Simulation summary

## Nb2PdSi2 (P4/mbm), (100) surface, 9.6 Å film
HSE06 results
remark: doubtful: it includes the strain energy of another functional's geometry
surface energy: 2.5 J/m2

## tetragonal Cu<sub>2</sub>Bi<sub>2</sub>O<sub>2</sub>SSe (No. 99), nanosheet, 1L
r2SCAN+rVV10 results
remark: doubtful
work function: 6.0 eV

## LuScS<sub>2</sub>Br<sub>2</sub>, neutral lutetium-on-scandium antisite in a sheet, supercell size: 36 atoms
HSE06 results
electron affinity: 4.0 eV

## cubic MoIr<sub>7</sub> (No. 225), nickel incorporated on the iridium sublattice (next to 10 Ir and 2 Mo), 1 out of 28
HSE06 results
substitution energy: 0.8 eV

## orthorhombic Ga<sub>2</sub>AsSb (No. 31), (010) surface plane, film thickness 16.7 Å
HISS results
ionization potential: 5.3 eV

## monoclinic scandium sesquitelluride (Sc<sub>2</sub>Te<sub>3</sub>) (No. 11), (010) surface plane, film thickness 8.1 Å
WC results
ionization potential: 5.5 eV

## monoclinic Hf<sub>2</sub>TiN<sub>2</sub> (No. 12)
r2SCAN results
density of states within about 0.4 eV of the Fermi level: 0.413 states/eV per atom

## orthorhombic NbRh (No. 51), chromium incorporated on the niobium sublattice (site 1 of 2), 1 out of 12
r2SCAN results
density of states within about 0.4 eV of the Fermi level: 0.834 states/eV per atom
spin polarisation near the Fermi level: -0.92 %
net spin moment of the cell: 2.704 μB
largest spin moment on one atom: 3.120 μB

## trigonal MgPbSnSe<sub>3</sub> (No. 156), neutral magnesium-on-tin antisite, supercell size: 54 atoms
HSE06 results
calculated widest gap near the Fermi level: 0.877 eV
calculated gap between filled and empty levels: 0.877 eV

## monoclinic MgTl<sub>2</sub>Cl<sub>4</sub> (No. 12), (010) surface plane, film thickness 9.5 Å
HISS results
ionization potential: 7.6 eV

## La8As5S3 (R-3m)
MACE-MPA-0 (machine-learned potential) results
shear modulus (Hill average): 40.74 GPa
Young's modulus (Hill average): 102.3 GPa
elastic constant C11: 121.3 GPa
elastic constant C12: 39.00 GPa
elastic constant C13: 49.77 GPa
elastic constant C33: 107.1 GPa

## orthorhombic Hf<sub>5</sub>Co<sub>2</sub>Pt (No. 69)
BEEF-vdW results
density of states within about 0.4 eV of the Fermi level: 1.082 states/eV per atom